Computed values

Formula, Symmetry, Case, Method, Remark, Result
half-Heusler TmPtSb, -, "Sn on the Sb site (Sn_Sb), in the growth that favours it most", r2SCAN with HSE06 band edges, "Its formation energy is below zero at every Fermi level, so either the crystal takes up this defect in bulk, or a competing phase that would limit it isn't listed", formation energy with Fermi level at valence band top (charge 0) -0.18 eV; formation energy with Fermi level at valence band top (charge -1) -0.17 eV
zinc-blende GaAs, F-43m, Si on the Ga site adjacent to an As vacancy (Si_Ga–V_As), HSE06, Si_Ga–v_As can rearrange into a lower defect; shallow levels aren't counted, highest stable charge 2 e